ruthenium (space group P6<sub>3</sub>/mmc), suspended (10-10)-oriented film, 0.7 nm in thickness,, 6 atomic layers thick, both surfaces Ru-terminated and cut 0.78 Å above the subsurface layer, ordered H overlayer of 8.7 atoms nm⁻² on top, T = 300 K, current in the [0001] direction; RPBE on rescaled r2SCAN geometries (remark: not checked against measurements; functionals differ widely on its moments); G<sub>ball</sub>/W: 9.23 G₀/nm; ballistic Landauer conductance per cross-sectional area G/A: 1.01 ×10¹⁵ S/m²; Sharvin conductance per unit area relative to the bulk value: 0.610; ratio of electrical conductivity to that of the bulk for a common constant relaxation time: 0.320; percentage of ballistic conductance carried by majority-spin electrons: 49 %; fraction of the adsorbate-free film's ballistic conductance along the same lattice direction: 0.756